DFT results

compound & space group & system & theory & remark & spin-up minus spin-down p occupation in the atom's PAW sphere [electrons] \\
\hline
2H-AlN & - & Hᵢ–Ti(Al), charge -1, spin 1/2, about Cs symmetry, nucleus: N with 3 Al at 1.85 to 1.87 Å and 1 Ti at 2.09 Å, 2.09 Å from the atom with the most spin & HSE & - & 0.001 \\
θ-Al₂O₃ & - & Mg(Al)–Mg(Al), charge +1, spin 3/2, on the Al site with 4 O at a mean 1.77 Å and the Al site with 6 O at a mean 1.93 Å, about C1 symmetry, nucleus: O with 3 Al at 1.79 to 1.97 Å, 4.74 Å from the atom with the most spin & HSE & - & 0.255 \\
zincblende BN & - & Co(B), charge -1, spin 3/2, about Td symmetry, nucleus: N with 3 B at 1.50 Å and 1 Co at 1.82 Å, 1.82 Å from the atom with the most spin, mean of 4 alike & HSE & - & 0.051 \\
beta-Ga₂O₃ & - & Hf(Ga)–Ca(Ga), charge +1, spin 1/2, on the Ga site with 6 O at a mean 2.00 Å and the Ga site with 6 O at a mean 2.00 Å, about C1 symmetry, nucleus: O with 2 Ga at 1.91 to 2.07 Å and 1 Ca at 2.29 Å, with the most spin & HSE & - & 0.673 \\
alpha-quartz GeO₂ & - & N(O)–N(O), charge -1, spin 1/2, about C1 symmetry, nucleus: O with 2 Ge at 1.73 to 1.77 Å, 2.91 Å from the atom with the most spin & HSE & this charge is never the stable one & 0.012 \\
α-quartz SiO2 & P3221 & Hf on Si's site next to interstitial Cu, charge +2, spin 1/2, about C1 symmetry, nucleus: O with 1 Si at 1.65 Å, 1 Hf at 2.00 Å and 1 Cu at 2.08 Å, 2.08 Å from the atom with the most spin & HSE & - & 0.048 \\
monoclinic HfO₂ & #14 & Lu(Hf)–Lu(Hf), charge -1, spin 1/2, about C1 symmetry, nucleus: O with 1 Hf at 2.10 Å and 2 Lu at 2.23 to 2.30 Å, with the most spin & HSE & this charge is never the stable one & 0.658 \\
monoclinic ZrO₂ & - & Cr(Zr), charge -2, spin 2, about C1 symmetry, nucleus: O with 1 Cr at 2.12 Å and 3 Zr at 2.14 to 2.25 Å, 2.12 Å from the atom with the most spin & HSE & - & -0.004 \\
HfZrO4 & Pc & F on O's site next to N on O's site, polar orthorhombic phase, Hf and Zr in alternate (001) planes, charge +1, spin 1/2, on the O site with 1 Hf and 2 Zr at a mean 2.11 Å and the O site with 2 Hf and 1 Zr at a mean 2.11 Å, about C1 symmetry, nucleus: O with 2 Hf at 2.04 to 2.17 Å and 1 Zr at 2.16 Å, 2.63 Å from the atom with the most spin & HSE & this charge is never the stable one & 0.040 \\
wurtzite GaN & P63mc & B on Ga's site next to interstitial F, charge 0, spin 1/2, about Cs symmetry, nucleus: N with 4 Ga at 1.90 to 1.96 Å, 2.63 Å from the atom with the most spin, mean of 2 alike & HSE & - & 0.021 \\